Simulation summary

Task: estimate the DFT-LDA result for Nb-substituted orthorhombic Pca2_1 Hf₀.₅Zr₀.₅O₂ (Nb on 12.5% of cation sites) compensated by vacancies on 3.12% of cation sites (zero stress, one Zr₁₄Hf₁₃Nb₄O₆₄ special quasirandom structure (SQS)).
Answer: ⟨ε^S⟩, static relative permittivity 23.8, low-frequency dielectric constant along [100], the long axis, at constant strain 21.8, constant-strain static dielectric constant, b-axis component 25.4 and low-frequency dielectric constant along [001], the polar axis, at constant strain 24.2

Task: estimate the r²SCAN+rVV10 with PBEsol's Born charges and ε∞ result for CaTiO₃ perovskite containing 1 calcium vacancy and 1 oxygen vacancy per 8 formula units (most stable configuration found, fully relaxed, P1 symmetry, pseudocubic a ≤ b ≤ c, clamped single-domain values at 0 K) (remark: this method missed its lab check; functionals disagree over twofold along one direction; functionals give different space groups; the cell is polar, so this may be a frozen ferroelectric's response; r2SCAN+rVV10 overestimates undoped CaTiO3's permittivity).
Answer: ⟨εs⟩ 78.8, εs along a 70.2, b-axis static k value 46.7 and εc(0) 120

Task: estimate the DFT-LDA result for CaTiO₃ in the perovskite structure with 4 La and 4 Ga substituting for Ca and Ti, respectively, per 8 f.u. (constant-strain, single-domain values at 0 K for one stress-free quasirandom P1 structure, pseudocubic axes ordered a ≤ b ≤ c) (remark: the same calculation in r2SCAN+rVV10 missed its lab check; the perovskite cell's tilts and polarity may come from its cation order; r2SCAN+rVV10 overestimates undoped CaTiO3's permittivity).
Answer: ⟨εs⟩ 52.2, εs along a 53.1, b-axis static k value 64.6 and εc(0) 38.7

Task: estimate the GGA-PBEsol result for Sn-substituted Pca2₁ Hf₀.₅Zr₀.₅O₂, 6.25% of cation sites ((001) film, in-plane biaxial strain 0%, a single quasi-random Hf₁₅Zr₁₅Sn₂O₆₄ configuration) (remark: not checked against measurements).
Answer: ⟨ε^S⟩, static relative permittivity 24.1, out-of-plane static relative permittivity of the film, strain-clamped 25.2, average high-frequency dielectric constant ε∞ 5.32, low-frequency dielectric constant along [100], the long axis, at constant strain 20.9, constant-strain static dielectric constant, b-axis component 26.2 and low-frequency dielectric constant along [001], the polar axis, at constant strain 25.2

Task: estimate the r²SCAN+rVV10 result for the tetragonal polymorph of HfO₂ (P42/nmc) with 6.25% of its cation sites taken by Ca and 6.25% by Mo (zero stress, one Hf₂₈Ca₂Mo₂O₆₄ special quasirandom structure (SQS)) (remark: this method missed its lab check; the tetragonal cell is distorted, and is tetragonal only on average; the cell is held, and may deform if free).
Answer: ⟨ε^S⟩, static relative permittivity 30.6, smallest eigenvalue of the static εr tensor at zero strain change 22.7, second-largest principal static permittivity at constant strain 30.6 and largest principal static dielectric constant at fixed strain 38.6

Task: estimate the r2SCAN meta-GGA result for the tetragonal polymorph of ZrO₂ (P42/nmc) with 3.12% of its cation sites taken by Sr and 6.25% by Ta (zero stress, one Zr₂₉Ta₂SrO₆₄ special quasirandom structure (SQS)) (remark: the same calculation in r2SCAN+rVV10 missed its lab check; the tetragonal cell is distorted, and is tetragonal only on average).
Answer: ⟨ε^S⟩, static relative permittivity 48.1, smallest eigenvalue of the static εr tensor at zero strain change 20.3, second-largest principal static permittivity at constant strain 60.1 and largest principal static dielectric constant at fixed strain 64.0

Q: What does GGA-PBEsol give for anatase TiO₂:Mg,F (1 Mg replacing Ti, 2 F replacing O, 16-formula-unit cell) (most stable ordering identified (C2), optimized at zero stress, undistorted anatase axes labeled so that a ≤ b, single-domain state at 0 K and fixed strain) (remark: the same calculation in r2SCAN+rVV10 missed its lab check)?
A: The ⟨εs⟩ is 51.9, the εs along a is 65.1, the b-axis static k value is 65.1 and the εc(0) is 25.5.

Q: What does r²SCAN+rVV10 with PBEsol's Born charges and ε∞ give for anatase TiO2 with 1 Zr for Ti in 8 formula units ((001) film at +2% biaxial strain, space group P2, the ideal anatase cell's axes a ≤ b, single domain at 0 K and fixed strain) (remark: this method missed its lab check; the cell is polar, so this may be a frozen ferroelectric's response)?
A: The ⟨εs⟩ is 65.1, the out-of-plane ε(0) is 32.5, the εs along a is 81.3, the b-axis static k value is 81.3 and the εc(0) is 32.6.

Q: What does GGA-PBEsol give for monoclinic ZrO₂ of space group P21/c doped with Nb at a 12.5% cation-site fraction and N at a 6.25% anion-site fraction (zero stress, one Zr₂₈Nb₄O₆₀N₄ special quasirandom structure (SQS))?
A: The ⟨ε^S⟩, static relative permittivity is 22.8, the smallest eigenvalue of the static εr tensor at zero strain change is 18.0, the second-largest principal static permittivity at constant strain is 24.7 and the largest principal static dielectric constant at fixed strain is 25.9.

Q: What does r²SCAN+rVV10 give for ZrO₂, tetragonal, S.G. P42/nmc, N on 3.12% of anion sites, compensating O vacancies on 1.56% of O sites (epitaxially matched to polar-phase (111) at -2% in-plane biaxial strain, oriented to minimize its own energy, Zr₃₂O₆₁N₂ cell) (remark: this method missed its lab check)?
A: The ⟨ε^S⟩, static relative permittivity is 48.3, the out-of-plane static permittivity at fixed strain, fourfold axis about 55° from the film normal is 68.2, the smallest eigenvalue of the static εr tensor at zero strain change is 19.6, the second-largest principal static permittivity at constant strain is 36.8 and the largest principal static dielectric constant at fixed strain is 88.6.

Task: estimate the r2SCAN meta-GGA result for monoclinic (P21/c) HfO2 with Sr on 9.38% of the cation sites and compensating vacancies on 4.69% of the O sites (stress-free, one quasi-random Hf29Sr3O61 cell).
Answer: ⟨ε^S⟩, static relative permittivity 17.7, smallest eigenvalue of the static εr tensor at zero strain change 15.3, second-largest principal static permittivity at constant strain 18.3 and largest principal static dielectric constant at fixed strain 19.6

Q: What does GGA-PBEsol give for monoclinic ZrO₂ of space group P21/c doped with Al at a 3.12% cation-site fraction and F at a 1.56% anion-site fraction (zero stress, one Zr₃₁AlO₆₃F special quasirandom structure (SQS))?
A: The ⟨ε^S⟩, static relative permittivity is 20.3, the smallest eigenvalue of the static εr tensor at zero strain change is 16.8, the second-largest principal static permittivity at constant strain is 21.4 and the largest principal static dielectric constant at fixed strain is 22.7.